Task: estimate the DFT-PBEsol result for a (010)-oriented orthorhombic Ti3BO surface (space group Pmn21).
Answer: surface energy 2.18 J/m2